At the transition-state theory on ωB97M-V//r2SCAN+rVV10 level, (benzene)(1,3-cyclohexadiene)ruthenium adsorbed on methylated a-SiO₂ slab modeling SiOCH, bearing 2.8 Si-CH₃ groups and 1.4 OH groups per nm² (1.45 nm² supercell) (remark: not checked against measurements; one patch of a glass that a learned potential made; the slab may have a lower form) shows a Arrhenius activation energy of molecular desorption (250 °C) of 0.79 eV, a log10 of the rate constant of molecular desorption in s⁻¹ (150 °C) of 8.7, a log10 of the rate constant of molecular desorption in s⁻¹ (250 °C) of 10.5, a log10 of the rate constant of molecular desorption in s⁻¹ (350 °C) of 11.7 and a log10 of the rate constant of molecular desorption in s⁻¹ (450 °C) of 12.5.